{"formula": "Si16SrY15", "sg": "Cmm2, No. 35", "xc": "r2SCAN", "cell volume per atom [Å3/atom]": 22}